Simulation summary

Q: What does GGA-PBE give for FePd6Au [P4/mmm] (+1% biaxial strain in the (110) plane)?
A: The near-Fermi-level density of states (DOS, window half-width ≈ 0.2 eV) is 0.989 states/eV per atom, the spin polarisation near the Fermi level is -33.51 %, the maximum site-projected spin moment is 3.305 μ_B, the elastic strain energy is 2.493 meV atom⁻¹ and the average of the two in-plane principal stresses (tension taken as positive) is 2.593 GPa.

Q: What does GGA-PBEsol give for C49 HfSi2 [Cmcm]?
A: The near-Fermi-level density of states (DOS, window half-width ≈ 0.2 eV) is 0.228 states/eV per atom, the VRH shear modulus G is 101.9 GPa, the polycrystalline Young's modulus (Hill) is 245.6 GPa, the Voigt-Reuss-Hill Poisson ratio ν_VRH is 0.205, the longitudinal sound velocity v_l (polycrystalline) is 5.795 km/s and the v_t (polycrystal) is 3.528 km/s.

Q: What does GGA-PBEsol give for Al2CuNi [P4/mmm] (+1% uniaxial strain along [001])?
A: The near-Fermi-level density of states (DOS, window half-width ≈ 0.2 eV) is 0.221 states/eV per atom, the average band velocity magnitude at E_F is 9.227 10⁵ m/s, the elastic strain energy is 0.226 meV atom⁻¹ and the stress along the uniaxial loading direction (positive for tension) is 0.605 GPa.

Task: estimate the GGA-PBE result for an ultrathin sheet of MoTaTe4.
Answer: near-Fermi-level density of states (DOS, window half-width ≈ 0.2 eV) 0.704 states/eV per atom